Calculated properties

initially bare TiN(100), after adsorbing 1.4 I per nm², 0.71 nm² cell
functional: r2SCAN+rVV10
remark: from a provisional projection
arithmetic mean of the I-Ti ICOHP over added I atoms bonded to 1 Ti: -2.84 eV
mean I-Ti bond order (ICOBI) for added I bonded to 1 Ti: 0.62